α-cristobalite SiO2(101) surface with 4.9 single silanol groups/nm², reaction O-H* + SnBr4 → O-SnBr3* + HBr (first ligand exchange), periodic cell with a 1.63 nm² cross section by rev-vdW-DF2//r2SCAN+rVV10 (remark: not checked against measurements) → adsorption energy before reaction (negative if bound) -0.51 eV, reaction energy (from the separated reactants to the separated products) 0.52 eV, reaction energy (from the separated reactants to the separated products, at the best site found) 0.41 eV, reaction energy (from the separated reactants to the adsorbed products, before desorption) 0.03 eV, desorption energy of the gaseous product 0.49 eV
β-Si3N4(0001) with 6.0 NH2 and 6.0 NH per nm², reaction N-SiH2(NMe2)* + NH3 → N-SiH2(NH2)* + HNMe2 (co-reactant's ligand exchange; following N-H* + SiH2(NMe2)2 → N-SiH2(NMe2)* + HNMe2; the grafted Si is bonded to one NH of the surface), 1.50 nm² cell by HSE06-D3(BJ)//r2SCAN+rVV10 with a CCSD(T) cluster correction (remark: not checked against measurements) → adsorption energy before reaction (negative if bound) -0.27 eV, reaction energy (from the separated reactants to the separated products) 0.13 eV, reaction energy (from the separated reactants to the adsorbed products, before desorption) -0.11 eV, desorption energy of the gaseous product 0.24 eV